Computed values

- NbP4S10Cl5 (space group P-1): r2SCAN+rVV10 shifted to the HSE06 gap index of refraction at 589 nm for light polarized 52° from the c-axis 2.47, refractive index at 589 nm in a direction 51° from the b axis 2.55, index of refraction at 12° to the a-axis for a wavelength of 589 nm 2.60
- Zn3BeSe4 (space group I-42m): r2SCAN shifted to the HSE06 gap index of refraction at 589 nm for light polarized perpendicular to the c-axis 2.57, refractive index n in the crystallographic c direction at λ = 589 nm 2.56
- baria (space group P63/mmc): r2SCAN+rVV10 shifted to the HSE06 gap index of refraction at 589 nm for light polarized perpendicular to the c-axis 1.91, refractive index n in the crystallographic c direction at λ = 589 nm 1.84; vs expt.: BaO (Fm-3m): refractive index 1.98 (at 589.3 nm, 293 K); BaO (cubic, Fm-3m): refractive index 1.9841 (single crystal, at 589 nm, 298 K)
- RbBr·H2O (space group Pmma): r2SCAN+rVV10 shifted to the HSE06 gap index of refraction for a-polarized light (589 nm) 1.52, refractive index along the b axis at 589 nm 1.56, refractive index n in the crystallographic c direction at λ = 589 nm 1.54
- Nd3UO6Cl3 (space group P63/m): r2SCAN shifted to the HSE06 gap index of refraction at 589 nm for light polarized perpendicular to the c-axis 2.15, refractive index n in the crystallographic c direction at λ = 589 nm 2.20
- Y2H4Se (space group R-3m): r2SCAN shifted to the HSE06 gap index of refraction at 589 nm for light polarized perpendicular to the c-axis 3.06, refractive index n in the crystallographic c direction at λ = 589 nm 2.72
- RbTlH2Cl4 (space group I422): r2SCAN+rVV10 shifted to the HSE06 gap index of refraction at 589 nm for light polarized perpendicular to the c-axis 1.86, refractive index n in the crystallographic c direction at λ = 589 nm 1.77
- BaLaBiNiO6 (space group P1): r2SCAN+U shifted to the HSE06 gap index of refraction at 589 nm for light polarized 29° from the c-axis 2.41, refractive index at 589 nm in a direction 43° from the b axis 2.42, index of refraction at 589 nm for light polarized 61° from the c-axis 2.47
- Na8Cu5O10 (space group Cm): r2SCAN shifted to the HSE06 gap refractive index along the b axis at 589 nm 2.58, index of refraction at 9° to the a-axis for a wavelength of 589 nm 1.72, index of refraction at 589 nm almost perpendicular to the ab-plane 2.90
- BaGaAsO (space group P63mc): r2SCAN shifted to the HSE06 gap index of refraction at 589 nm for light polarized perpendicular to the c-axis 3.20, refractive index n in the crystallographic c direction at λ = 589 nm 2.39
- Ca9Ga10Nb2Si6O42 (space group P1): r2SCAN shifted to the HSE06 gap index of refraction at 589 nm for light polarized 51° from the c-axis 1.87, index of refraction at 589 nm for light polarized 39° from the c-axis 1.93, index of refraction at 39° to the a-axis for a wavelength of 589 nm 2.05
- Cs3Tb2DyTe6 (space group C2/m): r2SCAN+rVV10 shifted to the HSE06 gap index of refraction at 589 nm for light polarized perpendicular to the ab-plane 2.62, index of refraction for a-polarized light (589 nm) 2.83, refractive index along the b axis at 589 nm 2.83
- C10H9I3N2 (space group P-1): r2SCAN+rVV10 shifted to the HSE06 gap index of refraction at 22° to the a-axis for a wavelength of 589 nm 1.76, index of refraction at 589 nm for light polarized 39° from the c-axis 2.07, refractive index at 589 nm in a direction 4° from the b axis 4.30
- Na4Sm3BiSe8 (space group R-3m): r2SCAN+rVV10 shifted to the HSE06 gap index of refraction at 589 nm for light polarized perpendicular to the c-axis 2.83, refractive index n in the crystallographic c direction at λ = 589 nm 2.60
- SnGeSe2 (space group Pmn21): r2SCAN+rVV10 shifted to the HSE06 gap index of refraction for a-polarized light (589 nm) 5.29, refractive index along the b axis at 589 nm 5.36, refractive index n in the crystallographic c direction at λ = 589 nm 4.79
- PtS (space group P42/m): r2SCAN shifted to the HSE06 gap index of refraction at 589 nm for light polarized perpendicular to the c-axis 4.22, refractive index n in the crystallographic c direction at λ = 589 nm 4.64